Simulation summary

| Crystal | Space group | System | Theory | Remark | Substitution energy E_sub [eV] |
|---|---|---|---|---|---|
| hexagonal Ga2S3 | - | Cd substituting for Ga (site 2 of 2), 1/12 substitution | DFT-r2SCAN | - | 1.2 |
| BaH5O3Cl | P4/nmm | Sr substituting for Ba, 1/4 substitution | r2SCAN+D3(BJ) | - | 0.2 |
| HInO2 | P2_13 | Cd substituting for In, 1/8 substitution | DFT-PBEsol | - | 3.0 |
| Cu2CdGeTe4 | I-42m | As substituting for Te, 1 in 16 | r2SCAN+SOC | doubtful: it includes the strain energy of another functional's geometry | 0.5 |